{"compound": "BeFO4PRa(010) slab", "space_group": "Cc", "method": "r2SCAN+rVV10", "semilocal electron affinity [eV]": 0.87, "semilocal ionisation energy [eV]": 7.51}
{"compound": "C2F6O6S2Zn(0001) slab", "space_group": "R-3", "method": "r2SCAN+rVV10", "semilocal electron affinity [eV]": 1.25, "semilocal ionisation energy [eV]": 7.95}
{"compound": "MgSe2Zn(010) slab", "space_group": "Pmn2_1", "method": "r2SCAN+rVV10", "remark": "about 0.3 eV less on a face of like energy", "semilocal electron affinity [eV]": 3.98, "semilocal ionisation energy [eV]": 6.46}
{"compound": "stannite Cu2ZnSiTe4", "space_group": "I-42m", "system": "(001) surface", "method": "r2SCAN+rVV10", "remark": "about 0.3 eV more on a face of like energy", "semilocal electron affinity [eV]": 3.97, "semilocal ionisation energy [eV]": 4.46}